First-principles data

At the HSE06 on r2SCAN geometries level, Zn2SnO4 (P4122) with W on 12.5% of the Zn sites (3.1×10²¹ cm⁻³) (periodic array of neutral dopants, site beside 6 O, at the undoped r2SCAN lattice, site symmetry 2, no spin-orbit coupling) (remark: not checked against measurements; the valence band edge is ill-defined) shows a theoretical mean energy of the majority-spin W d level in the gap (above the valence band edge) of 2.84 eV, a theoretical bottom of the majority-spin W d level in the gap (above the valence band edge) of 2.37 eV, a theoretical top of the majority-spin W d level in the gap (above the valence band edge) of 3.04 eV, a filling of the majority-spin W d level in the gap of 100 % and a share on W of the majority-spin W d level in the gap of 78 %.